Relaxed structures from a DFT study of C on Si's site near the interface of SiO2 on the polar faces of 4H-SiC

They can include metastable forms and reference structures, such as a clean host or a free molecule. Learned potentials proposed many of the starting structures, and made any amorphous part.

A periodic cell (C92H8O63Si119, charge -2), relaxed in r2SCAN:
282
Lattice="11.0972 0 0 -0.4268 11.089 0 -0.8096 0.6209 25.9901" pbc="T T T"
C 4.059 4.665 0.526
C 7.952 1.099 0.739
C 4.931 1.654 0.664
C 1.886 2.426 0.747
C 6.122 6.908 0.733
C 3.151 7.658 0.67
C 8.27 9.071 0.726
C 10.834 0.181 0.761
C 10.005 3.131 0.761
C 7.012 3.925 0.802
C 1.064 5.39 0.841
C 0.195 8.39 0.79
C 5.293 9.849 0.793
C 2.311 10.597 0.756
C 9.102 6.13 0.87
Si -0.235 6.588 1.121
Si 3.614 2.938 1.231
Si 2.702 5.878 1.216
Si 0.634 3.733 1.283
Si 5.722 5.166 1.315
Si 7.029 10.367 1.265
Si 1.453 0.72 1.367
Si 6.586 2.22 1.361
Si 8.733 4.396 1.362
Si 7.84 7.359 1.376
Si 4.849 8.118 1.351
Si 1.883 8.856 1.364
Si 9.989 9.547 1.379
Si 4.021 11.074 1.367
Si 9.633 1.448 1.478
C 3.619 2.936 3.169
C 0.616 3.649 3.237
C 5.731 5.153 3.222
C 2.801 5.897 3.194
C 4.878 8.118 3.242
C 7.03 10.358 3.196
C 1.465 0.71 3.258
C 9.598 1.44 3.323
C 6.591 2.192 3.252
C 8.733 4.404 3.259
C -0.216 6.639 3.26
C 7.86 7.37 3.264
C 1.907 8.849 3.252
C 9.997 9.571 3.263
C 4.03 11.072 3.252
Si 3.178 1.22 3.849
Si 5.305 3.43 3.844
Si 2.33 4.179 3.803
Si 10.464 4.923 3.835
Si 1.476 7.095 3.828
Si 6.591 8.614 3.843
Si 6.168 0.47 3.859
Si 0.211 1.959 3.896
Si 8.303 2.689 3.879
Si 7.447 5.636 3.852
Si 4.457 6.384 3.856
Si 9.607 7.823 3.858
Si 3.601 9.341 3.872
Si 0.616 10.065 3.872
Si 8.729 10.799 3.884
C 2.345 4.157 5.741
C 6.169 0.452 5.763
C 3.184 1.205 5.766
C 0.201 1.929 5.794
C 8.299 2.667 5.775
C 5.314 3.416 5.758
C 10.447 4.884 5.76
C 7.449 5.629 5.759
C 4.474 6.382 5.767
C 1.502 7.109 5.759
C 9.583 7.848 5.775
C 6.591 8.606 5.755
C 3.61 9.337 5.777
C 0.623 10.063 5.781
C 8.724 10.794 5.78
Si -0.213 6.612 6.348
Si 1.478 0.701 6.395
Si 9.583 1.431 6.377
Si 6.59 2.173 6.373
Si 3.61 2.927 6.381
Si 0.638 3.665 6.364
Si 8.741 4.397 6.36
Si 5.74 5.145 6.368
Si 2.767 5.879 6.374
Si 7.873 7.364 6.357
Si 4.891 8.102 6.381
Si 1.907 8.825 6.385
Si 10.009 9.562 6.389
Si 7.018 10.313 6.393
Si 4.036 11.058 6.388
C 7.865 7.357 8.25
C 1.482 0.697 8.301
C 9.581 1.418 8.265
C 6.586 2.152 8.271
C 3.617 2.91 8.297
C 0.647 3.653 8.264
C 8.737 4.382 8.258
C 5.734 5.134 8.263
C 2.764 5.866 8.292
C -0.21 6.607 8.251
C 4.891 8.093 8.287
C 1.91 8.824 8.292
C 10.014 9.563 8.291
C 7.019 10.308 8.299
C 4.037 11.048 8.299
Si 7.001 3.882 8.843
Si 9.168 6.137 8.826
Si 7.88 0.943 8.917
Si 4.887 1.677 8.94
Si 1.912 2.426 8.924
Si 10.044 3.131 8.851
Si 4.037 4.632 8.92
Si 1.056 5.37 8.906
Si 6.169 6.855 8.893
Si 3.19 7.59 8.918
Si 0.2 8.323 8.899
Si 8.301 9.069 8.903
Si 5.313 9.81 8.927
Si 2.333 10.547 8.918
Si -0.661 11.291 8.909
C 10.056 3.109 10.724
C 6.99 3.862 10.704
C 9.166 6.132 10.686
C 7.884 0.938 10.841
C 1.912 2.423 10.845
C 4.042 4.622 10.84
C 1.056 5.356 10.831
C 6.169 6.844 10.8
C 3.196 7.583 10.835
C 0.197 8.311 10.803
C 8.3 9.06 10.808
C 5.313 9.801 10.842
C 2.329 10.54 10.818
C -0.663 11.29 10.814
C 4.885 1.665 10.882
Si 8.738 4.368 11.113
Si 1.476 0.689 11.423
Si 5.775 5.105 11.398
Si -0.253 6.574 11.399
Si 7.886 7.312 11.392
Si 1.9 8.813 11.427
Si 10.017 9.557 11.404
Si 7.027 10.292 11.447
Si 9.592 1.438 11.463
Si 6.611 2.176 11.46
Si 3.606 2.911 11.507
Si 0.607 3.633 11.463
Si 2.768 5.857 11.46
Si 4.904 8.074 11.47
Si 4.022 11.013 11.487
C 8.744 4.342 12.842
C 1.479 0.68 13.291
C 5.82 5.083 13.287
C -0.28 6.537 13.307
C 7.905 7.275 13.294
C 1.883 8.801 13.31
C 10.019 9.563 13.281
C 7.028 10.28 13.342
C 6.624 2.177 13.405
C 0.569 3.627 13.429
C 2.789 5.864 13.374
C 4.922 8.06 13.423
C 4.018 10.985 13.417
C 9.588 1.454 13.461
C 3.588 2.919 13.483
Si 7.641 5.443 13.812
Si 8.36 2.883 13.902
Si 10.201 4.798 13.866
Si 4.561 6.302 13.937
Si 1.423 7.076 13.906
Si 9.602 7.816 13.851
Si 0.62 10.045 13.9
Si 6.172 0.421 13.967
Si 3.162 1.145 13.994
Si 0.23 1.874 14.021
Si 5.352 3.414 13.978
Si 2.257 4.194 14.042
Si 6.666 8.526 13.972
Si 3.56 9.22 14.048
Si 8.732 10.775 13.955
C 8.724 4.414 15.168
H 1.255 7.149 15.352
O 9.549 7.931 15.486
O 2.948 1.006 15.634
O 5.517 3.621 15.614
O 4.81 6.167 15.571
O 6.992 8.543 15.61
O 0.666 10.193 15.553
O 8.735 10.496 15.592
O 5.631 11.46 15.583
O 0.433 1.643 15.69
O 2.02 4.461 15.661
O 3.335 8.946 15.676
Si 8.491 8.978 16.146
Si 1.522 0.513 16.264
H 8.704 4.453 16.255
Si 5.206 4.916 16.536
Si 6.235 0.658 17.142
H 10.397 1.67 17.095
Si 2.417 5.121 17.089
O 2.441 6.734 17.081
Si 3.08 8.226 17.122
O 7.448 1.707 17.303
O 3.9 4.582 17.427
O 4.895 1.343 17.75
O 6.303 5.266 17.666
O 8.762 8.867 17.712
O 4.534 8.135 17.811
O 10.002 1.394 17.935
O 6.119 10.317 17.852
O 1.175 11.422 17.871
O 2.082 9.053 18.092
O 1.505 4.553 18.29
Si 8.604 2.024 18.388
O 8.727 3.643 18.531
Si 5.599 9 18.649
O 8.961 6.348 18.672
Si 8.398 7.857 18.921
O 6.783 7.967 19.034
Si 1.464 10.25 18.996
Si 4.585 2.146 19.126
O 3.032 2.562 19.199
O 5.543 3.405 19.349
Si 5.924 4.969 19.258
Si 8.739 4.952 19.492
Si 1.908 3.646 19.588
O 8.152 1.272 19.749
H 4.871 5.841 19.766
O 0.11 9.864 19.791
O 0.558 2.862 20.02
O 4.895 9.524 19.991
O 7.268 5.133 20.147
O 2.531 10.62 20.176
O 4.974 1.125 20.304
O 9.065 8.409 20.26
O 9.851 4.702 20.629
Si 4.079 10.722 20.694
O 2.447 4.598 20.807
Si 10.077 9.484 20.904
Si -0.444 3.394 21.191
Si 8.667 0.994 21.26
O 9.204 10.78 21.324
O 9.594 2.274 21.625
O 0.9 6.461 21.837
O 7.346 0.847 22.191
Si 1.663 5.067 22.176
O -0.395 8.742 22.199
O 4.517 10.626 22.242
O 0.558 3.875 22.361
Si 0.068 7.356 22.905
Si 5.628 11.478 23.096
O 9.764 6.466 23.236
O 2.566 5.382 23.466
O 5.248 1.554 23.824
O 8.63 4.609 24.02
C 9.789 5.339 23.971
O 1.085 7.709 24.115
O 2.699 1.516 24.344
O 9.676 2.12 24.286
O 4.176 3.692 24.268
O 5.05 6.019 24.322
O 3.879 8.191 24.304
O 6.691 8.212 24.343
O 2.174 10.015 24.291
O 8.693 10.444 24.347
O 6.161 10.601 24.316
O -0.033 11.397 24.316
O -0.293 4.912 24.459
Si 3.682 5.159 24.644
Si 4.113 2.19 24.777
Si 2.351 8.49 24.81
Si 10.018 0.639 24.893
Si 5.285 7.534 24.864
Si 7.347 9.649 24.876
Si 1.466 11.318 24.904
Si 8.756 3.24 25.044
O 7.402 2.235 25.323
H 1.014 3.05 25.64
O 9.016 7.04 25.623
H 6.221 4.54 25.698
H -0.605 9.065 25.686
H 4.437 10.461 25.69

A periodic cell (C92H8O63Si119, charge -2), relaxed in r2SCAN:
282
Lattice="11.0972 0 0 -0.4268 11.089 0 -0.8096 0.6209 25.9901" pbc="T T T"
C 4.099 4.678 0.546
C 3.242 7.713 0.608
C 4.921 1.652 0.661
C 1.86 2.451 0.695
C 9.866 2.96 0.693
C 6.213 6.862 0.736
C 8.301 9.025 0.733
C 10.856 0.117 0.769
C 7.908 0.938 0.806
C 7.03 3.881 0.791
C 0.219 8.322 0.779
C 5.323 9.819 0.836
C 2.324 10.622 0.766
C 9.295 6.018 0.863
Si 0.429 3.589 1.089
Si 2.629 5.959 1.068
Si 3.614 2.963 1.217
Si 5.752 5.13 1.31
Si 1.926 8.854 1.315
Si 7.038 10.284 1.348
Si 1.45 0.716 1.361
Si 6.596 2.165 1.356
Si 8.739 4.289 1.368
Si 0.061 6.548 1.422
Si 7.931 7.295 1.356
Si 4.915 8.084 1.357
Si 10.015 9.499 1.374
Si 4.046 11.063 1.369
Si 9.592 1.335 1.468
C 0.606 3.682 3.099
C 1.476 0.705 3.248
C 3.621 2.919 3.155
C 5.756 5.121 3.219
C 2.814 5.872 3.171
C 7.907 7.32 3.249
C 4.906 8.078 3.246
C 1.926 8.825 3.222
C 7.048 10.3 3.249
C 9.605 1.399 3.322
C 6.596 2.156 3.254
C 8.743 4.357 3.263
C -0.201 6.603 3.307
C 10.021 9.535 3.264
C 4.045 11.05 3.255
Si 3.192 1.205 3.839
Si 0.214 1.956 3.844
Si 5.314 3.403 3.836
Si 2.339 4.173 3.753
Si 10.456 4.877 3.844
Si 4.469 6.341 3.836
Si 1.529 7.074 3.833
Si 6.182 0.435 3.87
Si 8.307 2.643 3.88
Si 7.462 5.595 3.853
Si 9.614 7.809 3.88
Si 6.616 8.563 3.856
Si 3.624 9.314 3.86
Si 0.637 10.048 3.86
Si 8.749 10.763 3.899
C 2.34 4.138 5.71
C 6.181 0.427 5.771
C 3.196 1.188 5.756
C 0.213 1.931 5.757
C 8.305 2.643 5.775
C 5.319 3.395 5.752
C 10.458 4.862 5.754
C 7.461 5.606 5.759
C 4.484 6.358 5.758
C 1.512 7.096 5.755
C 9.598 7.826 5.782
C 6.608 8.571 5.761
C 3.623 9.315 5.769
C 0.637 10.049 5.771
C 8.742 10.77 5.79
Si 1.489 0.693 6.376
Si 9.595 1.415 6.367
Si 6.594 2.152 6.374
Si 3.613 2.912 6.367
Si 0.65 3.649 6.361
Si 8.747 4.372 6.361
Si 5.747 5.125 6.364
Si 2.777 5.857 6.36
Si -0.199 6.593 6.353
Si 7.884 7.336 6.367
Si 4.902 8.076 6.378
Si 1.92 8.812 6.382
Si 10.026 9.545 6.394
Si 7.031 10.288 6.395
Si 4.045 11.039 6.385
C -0.203 6.591 8.25
C 1.485 0.687 8.287
C 9.591 1.406 8.258
C 6.591 2.14 8.27
C 3.619 2.9 8.286
C 0.652 3.64 8.259
C 8.744 4.368 8.256
C 5.74 5.12 8.26
C 2.769 5.851 8.283
C 7.874 7.342 8.255
C 4.896 8.079 8.284
C 1.916 8.812 8.287
C 10.023 9.548 8.292
C 7.025 10.292 8.299
C 4.042 11.034 8.295
Si 10.05 3.119 8.85
Si 7.005 3.869 8.843
Si 9.174 6.123 8.83
Si 7.886 0.93 8.914
Si 4.889 1.666 8.936
Si 1.917 2.414 8.918
Si 4.042 4.62 8.916
Si 1.062 5.357 8.905
Si 6.173 6.842 8.895
Si 3.196 7.576 8.915
Si 0.207 8.31 8.9
Si 8.307 9.057 8.907
Si 5.316 9.798 8.927
Si 2.336 10.537 8.913
Si -0.654 11.279 8.906
C 10.056 3.102 10.722
C 6.992 3.856 10.702
C 9.168 6.126 10.688
C 7.885 0.931 10.837
C 1.912 2.417 10.838
C 4.043 4.616 10.837
C 1.057 5.349 10.828
C 6.171 6.838 10.801
C 3.197 7.576 10.833
C 0.198 8.303 10.801
C 8.3 9.054 10.811
C 5.314 9.795 10.842
C 2.33 10.535 10.813
C -0.662 11.283 10.809
C 4.885 1.659 10.879
Si 8.738 4.361 11.114
Si 1.476 0.684 11.42
Si 5.776 5.099 11.4
Si -0.252 6.567 11.403
Si 7.887 7.306 11.398
Si 1.9 8.807 11.425
Si 10.018 9.551 11.405
Si 9.592 1.432 11.46
Si 6.611 2.172 11.458
Si 3.604 2.907 11.507
Si 0.608 3.628 11.461
Si 2.768 5.851 11.461
Si 4.904 8.068 11.473
Si 7.025 10.288 11.452
Si 4.023 11.008 11.489
C 8.741 4.342 12.843
C 1.476 0.681 13.284
C 5.816 5.084 13.288
C -0.283 6.537 13.312
C 7.902 7.275 13.3
C 1.879 8.801 13.306
C 10.016 9.562 13.281
C 7.021 10.284 13.35
C 6.62 2.181 13.4
C 0.565 3.626 13.423
C 2.784 5.862 13.374
C 4.918 8.058 13.426
C 4.017 10.985 13.421
C 9.584 1.454 13.452
C 3.582 2.921 13.483
Si 7.638 5.442 13.816
Si 8.357 2.882 13.9
Si 10.198 4.796 13.867
Si 4.553 6.301 13.941
Si 1.422 7.077 13.907
Si 9.598 7.817 13.861
Si 0.616 10.047 13.899
Si 6.167 0.433 13.982
Si 3.158 1.147 13.991
Si 0.225 1.875 14.013
Si 5.348 3.415 13.98
Si 6.662 8.529 13.98
Si 3.554 9.219 14.05
Si 8.729 10.778 13.954
Si 2.245 4.197 14.051
C 8.722 4.41 15.17
H 1.259 7.154 15.354
O 9.541 7.943 15.494
O 0.659 10.204 15.549
O 6.044 0.447 15.599
O 2.94 1.016 15.626
O 5.507 3.624 15.615
O 4.782 6.16 15.574
O 6.988 8.557 15.617
O 8.734 10.509 15.589
O 0.42 1.654 15.679
O 1.978 4.478 15.667
O 3.311 8.943 15.67
Si 8.487 8.996 16.155
Si 1.511 0.531 16.255
H 8.701 4.449 16.257
Si 5.171 4.909 16.544
H 10.356 1.748 17.118
Si 2.377 5.12 17.109
O 2.425 6.737 17.105
Si 3.058 8.235 17.127
Si 6.192 0.743 17.167
O 7.411 1.781 17.353
O 3.858 4.557 17.418
O 6.253 5.276 17.678
O 8.755 8.914 17.722
O 4.844 1.435 17.763
O 4.522 8.162 17.792
O 6.061 10.387 17.857
O 1.171 11.46 17.859
O 9.972 1.487 17.966
O 2.062 9.08 18.085
O 1.461 4.566 18.317
Si 8.572 2.11 18.438
O 8.696 3.728 18.592
Si 5.563 9.052 18.638
O 8.927 6.428 18.727
Si 8.374 7.938 18.956
O 6.759 8.043 19.036
Si 1.44 10.284 18.983
Si 4.512 2.206 19.162
O 2.953 2.61 19.289
Si 5.858 5.024 19.278
O 5.461 3.467 19.408
Si 8.679 5.038 19.555
Si 1.824 3.705 19.665
H 4.797 5.914 19.737
O 0.057 9.934 19.736
O 8.123 1.359 19.796
O 4.83 9.549 19.969
O 0.473 2.991 20.186
O 7.192 5.221 20.164
O 2.485 10.645 20.182
O 4.925 1.154 20.304
O 9.019 8.523 20.294
O 9.769 4.836 20.717
Si 4.038 10.749 20.689
O 2.35 4.682 20.864
Si 10.056 9.605 20.895
Si 8.632 1.096 21.314
Si -0.549 3.551 21.349
O 9.211 10.906 21.338
O 9.514 2.39 21.702
O 0.853 6.583 21.887
O 7.307 0.867 22.221
Si 1.603 5.182 22.236
O -0.347 8.908 22.174
O 4.499 10.627 22.223
O 0.421 4.086 22.543
Si 0.259 7.634 22.958
Si 5.593 11.467 23.107
O 2.602 5.453 23.456
O 5.158 1.494 23.849
O 8.022 4.131 23.935
O -0.918 6.938 23.86
O 1.454 8.072 23.903
O 9.665 2.003 24.303
O 4.211 3.727 24.261
O 5.052 6.054 24.311
O 4.125 8.367 24.303
O 8.732 10.363 24.348
O 6.142 10.54 24.286
O 0.011 11.274 24.34
O 2.584 1.702 24.379
O 6.82 8.181 24.355
O 2.503 10.277 24.374
Si 3.699 5.188 24.645
Si 4.08 2.234 24.773
Si 2.625 8.715 24.787
Si 8.499 3.044 24.906
Si 5.407 7.527 24.863
Si 7.355 9.658 24.871
Si 1.508 11.409 24.92
Si 9.623 11.653 24.894
C 9.892 6.334 25.015
O 7.365 1.841 25.391
O 8.65 6.603 25.386
H 1.06 3 25.589
O 1.044 5.926 25.602
H 6.297 4.492 25.682
H -0.624 8.922 25.674
H 4.528 10.462 25.734
C -0.287 5.747 25.892

A periodic cell (C92H8O63Si119, charge -1, net moment 1 μB), relaxed in r2SCAN:
282
Lattice="11.0972 0 0 -0.4268 11.089 0 -0.8096 0.6209 25.9901" pbc="T T T"
C 4.058 4.663 0.514
C 7.952 1.095 0.728
C 4.929 1.653 0.658
C 1.886 2.417 0.741
C 6.122 6.905 0.724
C 3.157 7.66 0.662
C 8.272 9.07 0.718
C 2.315 10.593 0.749
C 10.835 0.177 0.757
C 9.998 3.119 0.768
C 7.011 3.919 0.792
C 0.195 8.395 0.796
C 5.294 9.85 0.784
C 1.05 5.391 0.95
C 9.094 6.12 0.872
Si 3.619 2.929 1.231
Si 2.77 5.896 1.229
Si -0.282 6.63 1.181
Si 0.609 3.66 1.308
Si 5.73 5.164 1.308
Si 4.859 8.123 1.346
Si 7.029 10.364 1.261
Si 1.454 0.706 1.366
Si 6.585 2.213 1.355
Si 8.725 4.386 1.369
Si 7.833 7.362 1.365
Si 1.886 8.862 1.364
Si 9.983 9.553 1.379
Si 4.024 11.073 1.365
Si 9.625 1.432 1.48
C 6.591 2.187 3.243
C 3.619 2.931 3.163
C 0.619 3.648 3.232
C 5.729 5.148 3.21
C 2.788 5.887 3.177
C -0.21 6.63 3.24
C 4.877 8.114 3.234
C 1.909 8.847 3.247
C 7.03 10.354 3.189
C 4.031 11.068 3.247
C 1.466 0.705 3.253
C 9.597 1.434 3.32
C 8.73 4.396 3.257
C 7.86 7.364 3.252
C 9.996 9.568 3.26
Si 5.307 3.423 3.843
Si 2.335 4.165 3.811
Si 10.456 4.914 3.842
Si 4.462 6.381 3.849
Si 1.479 7.101 3.834
Si 6.591 8.61 3.842
Si 6.168 0.465 3.859
Si 3.18 1.213 3.851
Si 0.209 1.945 3.898
Si 8.299 2.68 3.882
Si 7.443 5.632 3.852
Si 9.599 7.825 3.857
Si 3.604 9.34 3.874
Si 0.615 10.062 3.875
Si 8.726 10.793 3.888
C 2.343 4.153 5.735
C 6.59 8.601 5.747
C 6.168 0.447 5.758
C 3.183 1.201 5.761
C 0.201 1.928 5.786
C 8.297 2.662 5.771
C 5.312 3.41 5.751
C 10.446 4.882 5.753
C 7.444 5.625 5.752
C 4.465 6.376 5.752
C 1.498 7.104 5.751
C 9.585 7.839 5.764
C 3.609 9.334 5.772
C 0.621 10.06 5.777
C 8.723 10.788 5.777
Si 1.478 0.698 6.397
Si 9.58 1.426 6.379
Si 6.587 2.167 6.375
Si 3.61 2.922 6.384
Si 0.636 3.661 6.368
Si 8.736 4.392 6.362
Si 5.736 5.139 6.367
Si 2.764 5.875 6.377
Si -0.215 6.608 6.355
Si 7.87 7.358 6.357
Si 4.888 8.099 6.38
Si 1.906 8.823 6.387
Si 10.009 9.558 6.389
Si 7.016 10.309 6.395
Si 4.036 11.055 6.39
C -0.212 6.603 8.247
C 7.864 7.354 8.243
C 1.479 0.693 8.295
C 9.579 1.414 8.261
C 6.583 2.149 8.266
C 3.614 2.907 8.291
C 0.645 3.65 8.259
C 8.735 4.379 8.252
C 5.73 5.132 8.256
C 2.761 5.863 8.286
C 4.888 8.088 8.279
C 1.907 8.82 8.286
C 10.012 9.558 8.285
C 7.016 10.304 8.294
C 4.035 11.044 8.295
Si 6.997 3.879 8.842
Si 9.165 6.134 8.827
Si 7.877 0.94 8.918
Si 4.884 1.673 8.941
Si 1.909 2.422 8.925
Si 10.042 3.128 8.851
Si 4.035 4.629 8.921
Si 1.053 5.367 8.908
Si 6.167 6.852 8.893
Si 3.189 7.587 8.919
Si 0.198 8.32 8.9
Si 8.299 9.066 8.903
Si 5.31 9.807 8.927
Si 2.331 10.544 8.918
Si -0.663 11.287 8.909
C 10.053 3.106 10.72
C 6.987 3.86 10.699
C 9.163 6.13 10.682
C 7.881 0.935 10.836
C 1.909 2.42 10.84
C 4.039 4.62 10.836
C 1.053 5.354 10.827
C 6.167 6.842 10.796
C 3.193 7.58 10.831
C 0.194 8.308 10.799
C 8.297 9.057 10.804
C 5.31 9.798 10.838
C 2.326 10.537 10.813
C -0.666 11.287 10.809
C 4.882 1.662 10.877
Si 8.735 4.365 11.112
Si 1.473 0.686 11.422
Si 5.773 5.103 11.398
Si -0.256 6.571 11.4
Si 7.883 7.309 11.393
Si 1.897 8.81 11.427
Si 10.014 9.554 11.403
Si 7.024 10.289 11.447
Si 9.589 1.436 11.463
Si 6.608 2.174 11.459
Si 3.603 2.909 11.508
Si 0.604 3.631 11.463
Si 2.766 5.855 11.46
Si 4.902 8.072 11.471
Si 4.02 11.01 11.487
C 8.741 4.341 12.84
C 1.476 0.678 13.286
C 5.817 5.081 13.284
C -0.283 6.535 13.305
C 7.902 7.273 13.293
C 1.88 8.799 13.307
C 10.016 9.561 13.278
C 7.024 10.279 13.339
C 6.621 2.176 13.4
C 0.566 3.625 13.425
C 2.785 5.862 13.371
C 4.919 8.057 13.42
C 4.015 10.983 13.414
C 9.585 1.453 13.454
C 3.584 2.917 13.479
Si 7.638 5.441 13.812
Si 8.357 2.881 13.899
Si 10.197 4.796 13.865
Si 4.557 6.3 13.936
Si 1.42 7.074 13.905
Si 9.598 7.815 13.853
Si 0.616 10.043 13.899
Si 6.169 0.421 13.966
Si 3.159 1.143 13.992
Si 0.227 1.872 14.018
Si 5.349 3.412 13.975
Si 2.252 4.192 14.043
Si 6.664 8.525 13.973
Si 3.557 9.217 14.048
Si 8.729 10.775 13.951
C 8.72 4.41 15.166
H 1.254 7.146 15.352
O 9.545 7.934 15.486
O 0.662 10.192 15.549
O 6.055 0.378 15.581
O 2.945 1.005 15.63
O 5.514 3.618 15.611
O 4.802 6.163 15.569
O 6.99 8.547 15.609
O 8.733 10.5 15.587
O 0.429 1.642 15.684
O 2.012 4.46 15.661
O 3.33 8.939 15.673
Si 8.489 8.984 16.146
Si 1.519 0.513 16.26
H 8.701 4.448 16.252
Si 5.199 4.912 16.533
Si 6.232 0.668 17.141
H 10.396 1.678 17.093
Si 2.41 5.116 17.091
O 2.436 6.729 17.086
Si 3.074 8.222 17.122
O 7.448 1.712 17.306
O 3.893 4.573 17.424
O 4.893 1.358 17.748
O 6.295 5.266 17.663
O 8.762 8.884 17.713
O 4.529 8.138 17.811
O 10.006 1.412 17.939
O 6.109 10.326 17.853
O 1.17 11.424 17.868
O 2.075 9.053 18.089
O 1.5 4.546 18.296
Si 8.604 2.039 18.386
O 8.724 3.659 18.526
Si 5.593 9.006 18.646
O 8.957 6.368 18.669
Si 8.395 7.876 18.921
O 6.781 7.978 19.034
Si 1.462 10.253 18.99
Si 4.581 2.153 19.128
O 3.023 2.555 19.212
Si 5.913 4.98 19.256
O 5.527 3.417 19.362
Si 8.728 4.97 19.481
Si 1.903 3.642 19.594
O 8.158 1.294 19.755
H 4.863 5.858 19.759
O 0.111 9.871 19.796
O 4.894 9.525 19.994
O 0.555 2.876 20.063
O 7.259 5.147 20.142
O 2.529 10.625 20.171
O 4.978 1.129 20.302
O 9.059 8.428 20.267
O 9.84 4.73 20.623
Si 4.076 10.726 20.684
O 2.447 4.593 20.817
Si 10.074 9.503 20.902
Si -0.464 3.432 21.206
Si 8.671 1.017 21.262
O 9.215 10.806 21.334
O 9.581 2.306 21.649
O 0.95 6.516 21.824
O 7.35 0.856 22.197
Si 1.667 5.095 22.164
O -0.4 8.761 22.211
O 4.508 10.634 22.238
O 0.509 3.961 22.39
Si 0.1 7.385 22.893
Si 5.626 11.478 23.083
O 9.844 6.439 23.261
O 2.565 5.396 23.468
O 5.254 1.549 23.836
O 8.733 4.598 24.027
C 9.865 5.359 24.047
O 1.089 7.714 24.14
O 2.69 1.525 24.343
O 9.716 2.119 24.295
O 4.177 3.691 24.264
O 5.064 6.014 24.318
O 3.894 8.187 24.296
O 6.714 8.2 24.349
O 2.2 10.021 24.287
O 8.693 10.443 24.343
O 6.152 10.588 24.303
O -0.027 11.368 24.316
O -0.238 4.994 24.635
Si 3.691 5.161 24.623
Si 4.112 2.188 24.769
Si 2.372 8.499 24.799
Si 10.028 0.626 24.887
Si 5.3 7.531 24.854
Si 7.344 9.655 24.866
Si 1.473 11.316 24.895
Si 8.779 3.223 25.044
O 7.423 2.225 25.313
H 1.014 3.038 25.635
H 6.227 4.532 25.688
O 9.073 7.016 25.654
H -0.61 9.051 25.692
H 4.44 10.464 25.681
